First-principles data

crystal & system & functional & remark & ¹⁷O NMR quadrupolar coupling parameter C_Q [MHz] & ηQ \\
\hline
amorphous InGaZnO4 of low density (5.24 g/cm³) & O atom (of a hydroxyl; neighbours In at 2.27 Å (which has 5 O), In at 2.31 Å (6 O), In at 2.31 Å (5 O); H at 0.997 Å; 1.0 Å from the defect) at interstitial H (charge -1; as a hydroxyl; nearest metals In at 2.6 Å, In at 2.6 Å, Ga at 2.7 Å, Ga at 2.8 Å and In at 2.8 Å) & HSE06 on r2SCAN geometries & such values missed their lab check; a learned potential made the glass; metals trap two of the electrons, and in HSE06 such forms are almost never as stable as charge +1 & -3.89 & 0.69 \\